Computed values

r²SCAN+rVV10 gives Cs2Cu2TiSe4 in P42/mcm a bulk modulus of 35 GPa.
r²SCAN+rVV10 gives hexagonal Bi₂Na in No. 191 a net magnetic moment of 0.0 μB per atom.
DFT-r2SCAN predicts that orthorhombic SnPd₃O₈ in No. 31 has a net magnetic moment of 0.0 μB per atom.
DFT-r2SCAN predicts that SrCaMgPd2 in Pnma has a resistivity at 300 K of 23 μΩ cm.
r²SCAN+rVV10 gives rhombohedral ScAl₃B₄O₁₂ in No. 155 a shear modulus of 102 GPa and a Young's modulus of 264 GPa.
DFT-r2SCAN predicts that tetragonal Al₂Ba₄NaB₈O₁₈Cl₃ in No. 102 has a net magnetic moment of 0.0 μB per atom.
rev-vdW-DF2 predicts that Nb2Te3 in P63/mmc has a density of 7.66 g/cm³, an energy above competing phases of 102 meV/atom and a states at Fermi level of 0.47 per eV per atom.
DFT-HSE06 predicts that monoclinic Bi₂Y₅O₆F₉ in No. 8 has a theoretical band gap of 4.8 eV.
r²SCAN's bands fitted to HSE06's (with spin-orbit coupling) gives trigonal Te₇S in No. 154 (temperature: 600, bands: hse06, carriers: electrons, doping: 19) a band gap of the bands used, in HSE06 with spin-orbit coupling of 0.50 eV.
DFT-r2SCAN gives a trigonal BeNi₂Si₂(112̄0) slab in No. 164 (no spin) a work function of 5.0 eV.
DFT-r2SCAN predicts that cubic Na₃TeF in No. 221 has a volume of 20 Å³ per atom.
DFT-HSE06 gives tetragonal MgCu₂GeTe₄ in No. 121 a formation energy of -0.4 eV per atom.